Computed values

Within r²SCAN, Pd3O8 (R-3) is found to have a density of 6.141 g/cm³, a mean distance to the nearest neighbour of 1.655 Å, a lattice constant a of 6.710 Å, a lattice constant c of 9.306 Å and a mean distance from the Pd site to its 6 nearest neighbours of 2.090 Å.
Within r²SCAN, NbCo2Pt (Fm-3m) is found to have a density of 12.11 g/cm³, a mean distance to the nearest neighbour of 2.624 Å, a lattice constant a of 6.060 Å and a mean distance from the Pt site to its 8 nearest neighbours of 2.624 Å.
Within r²SCAN, YInCu2O2Se2 (P4mm) is found to have a density of 6.627 g/cm³, a mean distance to the nearest neighbour of 2.348 Å, a lattice constant a of 3.859 Å, a lattice constant c of 8.761 Å and a mean distance from the In site to its 4 nearest neighbours of 2.192 Å.
Within r²SCAN, MnAlO3 (R-3) (remark: not the ground state) is found to have a density of 4.623 g/cm³, a mean distance to the nearest neighbour of 1.891 Å, a lattice constant a of 4.912 Å, a lattice constant c of 13.40 Å and a mean distance from the Mn site to its 6 nearest neighbours of 2.030 Å.
In4GaPSb4 (Imm2) was studied in PBEsol, where its density equals 5.553 g/cm³, its mean distance to the nearest neighbour equals 2.700 Å, its lattice constant a equals 4.456 Å, its lattice constant b equals 4.457 Å, its lattice constant c equals 31.53 Å and its mean distance from the P site to its 4 nearest neighbours equals 2.611 Å.
Ce2N2Cl5 (Cmmm) was studied in PBEsol, where its density equals 3.454 g/cm³, its mean distance to the nearest neighbour equals 2.433 Å, its lattice constant a equals 8.332 Å, its lattice constant b equals 13.78 Å, its lattice constant c equals 4.067 Å and its mean distance from the N site to its 2 nearest neighbours equals 2.034 Å.
Within PBEsol, CsLiOsO4 (I-4) is found to have a density of 4.446 g/cm³, a mean distance to the nearest neighbour of 2.000 Å, a lattice constant a of 6.159 Å, a lattice constant c of 7.761 Å and a mean distance from the Li site to its 4 nearest neighbours of 2.035 Å.
Within PBEsol, MgZn3S2Se2 (Cmm2) is found to have a density of 4.250 g/cm³, a mean distance to the nearest neighbour of 2.380 Å, a lattice constant a of 7.852 Å, a lattice constant b of 7.910 Å, a lattice constant c of 5.568 Å and a mean distance from the Mg site to its 4 nearest neighbours of 2.480 Å.
AuAgF6 (P-3) was studied in r²SCAN, where its density equals 5.203 g/cm³, its mean distance to the nearest neighbour equals 2.012 Å, its lattice constant a equals 5.683 Å and its lattice constant c equals 14.34 Å.
InAs2Al2P5 (C222_1) was studied in r²SCAN, where its density equals 3.733 g/cm³, its mean distance to the nearest neighbour equals 2.376 Å, its lattice constant a equals 6.026 Å, its lattice constant b equals 23.10 Å, its lattice constant c equals 6.054 Å and its mean distance from the As site to its 4 nearest neighbours equals 2.396 Å.
Within PBEsol, Co2Cu7 (P-31m) is found to have a density of 9.349 g/cm³, a mean distance to the nearest neighbour of 2.489 Å, a lattice constant a of 4.312 Å, a lattice constant c of 6.206 Å and a mean distance from the Cu site to its 12 nearest neighbours of 2.505 Å.
Within r²SCAN, BaIn6Al2 (P4/mmm) is found to have a density of 6.091 g/cm³ and a mean distance to the nearest neighbour of 3.020 Å.